First-principles data

substitutional defect S_Se in an unsupported 1T-SnSe<sub>2</sub> sheet one monolayer thick; r2SCAN+rVV10 + SOC (remark: such values missed their lab check); (0/2+) CTL above the VBM: -0.48 eV; (0/2+) CTL below the CBM: 1.55 eV; ε(+2/0) vs. vacuum: -6.77 eV
C in Fd-3m, As on C's site; HSE06 (remark: a less sure level; may be too deep; the host's gap may be too narrow; this method missed its lab check); (0/1+) CTL above the VBM: 4.85 eV; (0/1+) CTL below the CBM: 0.45 eV
WO<sub>3</sub> in P2<sub>1</sub>/c, Ti<sub>W</sub> defect; r2SCAN with HSE06 band edges (remark: less sure for a partly filled d or f shell; the host's gap is unsure; this method missed its lab check); (1+/2+) CTL above the VBM: 0.87 eV; (1+/2+) CTL below the CBM: 2.23 eV
vacancy of Te beside a vacancy of Te across the layer in free-standing monolayer 2H-WTe2; HSE06 (remark: the defect holds the carrier little better than the perfect sheet does; such values missed their lab check); (2-/1-) CTL above the VBM: 1.80 eV; (2-/1-) CTL below the CBM: -0.28 eV; ε(-1/-2) vs. vacuum: -3.19 eV
a vacancy of Hf in free-standing monolayer 1T-HfSe2; dielectric-dependent range-separated hybrid r2SCAN (remark: one charge is never the lowest in HSE06 (negative U); such values missed their lab check); (1-/0) CTL above the VBM: 1.36 eV; (1-/0) CTL below the CBM: 0.69 eV; ε(0/-1) vs. vacuum: -5.13 eV; (2-/1-) CTL above the VBM: 1.18 eV; (2-/1-) CTL below the CBM: 0.88 eV; ε(-1/-2) vs. vacuum: -5.32 eV
wurtzite AlN in P63mc, Si on Al's site next to interstitial N, in its lowest form at each charge; r²SCAN (remark: not checked against measurements); (0/1+) CTL above the VBM: 1.19 eV; pressure dependence of the (+1/0) level above E<sub>V</sub>, d(E<sub>T</sub> − E<sub>V</sub>)/dP: -3 meV/GPa; pressure coefficient of E<sub>C</sub> − ε(+1/0): 45 meV/GPa
Si, Pt<sub>Si</sub> defect, lowest-energy configuration for each charge state; HSE06; (1+/2+) CTL above the VBM: 0.06 eV; pressure dependence of the (+2/+1) level above E<sub>V</sub>, d(E<sub>T</sub> − E<sub>V</sub>)/dP: -4 meV/GPa; pressure coefficient of E<sub>C</sub> − ε(+2/+1): -14 meV/GPa [measured: Si (Fd-3m): defect level above the valence band 0.09 eV (single crystal, for Pt, double donor, +/++, substitutional, DLTS)]
monoclinic ZrO<sub>2</sub> in P2<sub>1</sub>/c, (Mg<sub>Zr</sub> + H<sub>i</sub>) complex, lowest-energy configuration for each charge state; r²SCAN (remark: the pair may not be bound; not checked against measurements); (3-/1-) CTL above the VBM: 3.79 eV; pressure dependence of the (-1/-3) level above E<sub>V</sub>, d(E<sub>T</sub> − E<sub>V</sub>)/dP: 22 meV/GPa; pressure coefficient of E<sub>C</sub> − ε(-1/-3): -21 meV/GPa
amorphous indium gallium zinc oxide (In:Ga:Zn = 1:4:1 in atomic ratio) with interstitial oxygen, at a site where it rests at charge 0 as a peroxide ion, with O bonded to Ga at 1.91 Å, Zn at 1.94 Å, and O bonded to Ga at 1.86 Å, In at 2.26 Å; r²SCAN (remark: a learned potential made the glass; not checked against measurements, and a related check on crystals missed; one site in one model; includes a lasting rearrangement of the glass); (2-/0) CTL above the VBM: 0.74 eV
monoclinic HfO2 in P21/c, Sc on Hf's site, net spin 1 μB at charge 0 and 0 μB at charge -1; HSE06 (remark: the same atoms are lower as another defect); (1-/0) CTL above the VBM: 0.58 eV; (1-/0) CTL below the CBM: 5.14 eV
zinc-blende SiGe in F-43m, Nb on Si's site, an ordered alloy, net spin 1 μB at charge 0 and 2 μB at charge -1; r²SCAN (remark: this method missed its lab check); (1-/0) CTL above the VBM: 0.25 eV; (1-/0) CTL below the CBM: 0.53 eV
free-standing 2H-WS<sub>2</sub> monolayer with an adsorbed Ti atom; HSE06 (remark: such values missed their lab check); (1+/2+) CTL above the VBM: 0.26 eV; (1+/2+) CTL below the CBM: 2.10 eV; ε(+2/+1) vs. vacuum: -5.85 eV